Simulation summary

At the r²SCAN level, Sn on the Se site in ordered ZnSe$_{0.25}$S$_{0.75}$ (space group P$\bar{4}$3m) (ordered alloy) shows a shortest Sn–S bond length, q = +4 of 2.53 angstrom, an off-center displacement of Sn (charge state +4) of 1.74 angstrom, a shortest Sn–Zn bond length, q = -2 of 2.43 angstrom and an off-center displacement of Sn (charge state -2) of 0.01 angstrom.